First-principles data

Task: estimate the SevenNet-l3i5 (machine-learned potential) result for AlAuAg in R3m.
Answer: shear modulus (Hill average) 17.96 GPa, Young's modulus (Hill average) 50.90 GPa, elastic constant C11 107.8 GPa, elastic constant C12 84.78 GPa, elastic constant C13 100.3 GPa and elastic constant C33 198.6 GPa